{"compound": "4H-carborundum", "space_group": "P63mc", "system": "magnesium-fluorine pair (Mg_Si–F_i), on the quasi-cubic site of Si, net spin 2 μB at charge +1 and 1 μB at charge 0", "method": "DD-r2SCAN", "remark": "the spin is unsure; such values missed their lab check", "vertical emission energy for radiative electron capture at charge state +1 [eV]": 2.39, "vertical photoionization energy for electron emission from charge state 0 [eV]": 3.23, "E_em^vert (h⁺ capture, initial q = 0) [eV]": 0.27, "Franck-Condon photoionization energy for hole release from charge +1 [eV]": 1.12}
{"compound": "alpha-aluminium oxide", "space_group": "R-3c", "system": "platinum interstitial, net spin 1 μB at charge +1 and 0 μB at charge 0", "method": "DD-r2SCAN", "remark": "such values missed their lab check", "vertical emission energy for radiative electron capture at charge state +1 [eV]": 2.91, "vertical photoionization energy for electron emission from charge state 0 [eV]": 7.12, "E_em^vert (h⁺ capture, initial q = 0) [eV]": 3.03, "Franck-Condon photoionization energy for hole release from charge +1 [eV]": 7.23}
{"compound": "α-quartz SiO2", "space_group": "P3221", "system": "C on O's site next to P on Si's site, net spin 1 μB at charge +2 and 2 μB at charge +1, in a metastable form at charge +1", "method": "DD-r2SCAN", "remark": "one charge is never the lowest (negative U); it has rearranged away from the named sites; the pair isn't bound at some charges; such values missed their lab check", "vertical emission energy for radiative electron capture at charge state +2 [eV]": 2.22, "vertical photoionization energy for electron emission from charge state +1 [eV]": 7.79, "E_em^vert (h⁺ capture, initial q = +1) [eV]": 2.80, "Franck-Condon photoionization energy for hole release from charge +2 [eV]": 8.37}
{"compound": "o-hafnium dioxide", "space_group": "Pca21", "system": "scandium-for-hafnium substitution, net spin 1 μB at charge 0 and 0 μB at charge -1", "method": "DFT-r2SCAN", "remark": "the same atoms are lower as another defect; such energies were too low in their lab check", "vertical emission energy for radiative electron capture at charge state 0 [eV]": 3.92, "Franck-Condon photoionization energy for hole release from charge 0 [eV]": 1.02}
{"compound": "monoclinic zirconium oxide", "space_group": "P21/c", "system": "arsenic-for-oxygen substitution, on the O site with 3 Zr neighbours at a mean 2.09 Å, net spin 1 μB at charge 0 and 0 μB at charge -1", "method": "DD-r2SCAN", "remark": "it has rearranged away from the named sites; one charge is never the lowest (negative U); the host also self-traps holes; such values missed their lab check", "E_em^vert (h⁺ capture, initial q = -1) [eV]": 2.87, "Franck-Condon photoionization energy for hole release from charge 0 [eV]": 4.69}
{"compound": "beta-Ga2O3", "space_group": "C2/m", "system": "Zn on Ga's site, on the Ga site with 4 O neighbours at a mean 1.84 Å, net spin 1 μB at charge 0 and 0 μB at charge -1, in a metastable form at charge -1", "method": "DFT-r2SCAN", "remark": "such energies were too low in their lab check", "vertical emission energy for radiative electron capture at charge state 0 [eV]": 2.08}
{"compound": "bixbyite indium sesquioxide", "space_group": "Ia-3", "system": "fluorine-vacancy pair (F_O–V_In), on the In site with 6 O neighbours at a mean 2.19 Å, net spin 1 μB at charge -1 and 0 μB at charge -2", "method": "DD-r2SCAN", "remark": "one charge is never the lowest (negative U); the host also self-traps holes; such values missed their lab check", "E_em^vert (h⁺ capture, initial q = -2) [eV]": 1.08, "Franck-Condon photoionization energy for hole release from charge -1 [eV]": 3.49}
{"compound": "hafnium zirconate", "space_group": "Pc", "system": "nitrogen-for-oxygen substitution, on the O site with 2 Hf + 2 Zr neighbours at a mean 2.19 Å, net spin 1 μB at charge 0 and 0 μB at charge -1, in a metastable form at charge 0", "method": "DD-r2SCAN", "remark": "one charge is never the lowest (negative U); the host also self-traps holes; such values missed their lab check", "E_em^vert (h⁺ capture, initial q = -1) [eV]": 0.77, "Franck-Condon photoionization energy for hole release from charge 0 [eV]": 3.27}
{"compound": "beta-Si3N4", "space_group": "P63/m", "system": "Al on Si's site next to a vacancy of N, on the N site with 3 Si neighbours at a mean 1.73 Å, net spin 1 μB at charge +1 and 0 μB at charge 0", "method": "DFT-HSE06", "remark": "one charge is never the lowest (negative U); such energies were too low in their lab check", "vertical emission energy for radiative electron capture at charge state +1 [eV]": 3.62, "Franck-Condon photoionization energy for hole release from charge +1 [eV]": 2.15}
{"compound": "zinc-blende gallium monophosphide", "system": "rhodium-for-gallium substitution, net spin 2 μB at charge 0 and 3 μB at charge -1, in a metastable form at charge 0", "method": "DFT-HSE06", "remark": "such energies were too low in their lab check", "vertical emission energy for radiative electron capture at charge state 0 [eV]": 1.14, "vertical photoionization energy for electron emission from charge state -1 [eV]": 1.51, "E_em^vert (h⁺ capture, initial q = -1) [eV]": 0.75, "Franck-Condon photoionization energy for hole release from charge 0 [eV]": 1.11}
{"compound": "wurtzite gallium mononitride", "system": "aluminum-beryllium pair (Al_Ga–Be_Ga), net spin 1 μB at charge 0 and 0 μB at charge -1", "method": "DFT-r2SCAN", "remark": "one charge would lose its carrier to a band; such energies were too low in their lab check", "vertical emission energy for radiative electron capture at charge state 0 [eV]": 1.42, "Franck-Condon photoionization energy for hole release from charge 0 [eV]": 0.95}
{"compound": "cubic Y2O3", "space_group": "Ia-3", "system": "vanadium (V, which isn't a vacancy) on Y's site, on the Y site with 6 O neighbours at a mean 2.28 Å, net spin 0 μB at charge +2 and 1 μB at charge +1", "method": "DFT-HSE06", "remark": "such energies were too low in their lab check", "vertical emission energy for radiative electron capture at charge state +2 [eV]": 2.24, "vertical photoionization energy for electron emission from charge state +1 [eV]": 4.96}